Calculated properties

acid-hydrolytic rupture of the Si–N linkage of Si(NHSiH3)(NH2)2-NHSiH3 (a molecular model of silicon nitride) by H3O⁺ in aqueous media, microsolvated by 3 extra waters, 1 mol/L etchant, associative route, not the most favorable path found | ωB97M-V/C-PCM//B3LYP-D4 (remark: this method missed its lab check; ωB97M-V's Si-N barriers are far below those from measured etch rates) | overall free-energy barrier ΔG‡ (25 °C, largest climb from the reactants or any earlier minimum) 69.8 kJ/mol
the aqueous oxidation of the Ge-Ge bond of Ge(GeH3)F2-GeH3 (a cluster model of germanium) by peracetic acid, 3 further explicit waters, etchant at 1 mol/L, an alternative to the lowest path found, one-step oxidation | ωB97M-V/SMD//B3LYP-D4 (remark: this method missed its lab check; ωB97M-V's barriers for Ge and SiGe are far above those from measured etch rates) | overall free-energy barrier ΔG‡ (25 °C, largest climb from the reactants or any earlier minimum) 113.2 kJ/mol